cubic Ge5 Sn3 [P-43m, No. 215] by LDA -> formation enthalpy 0.05 eV atom⁻¹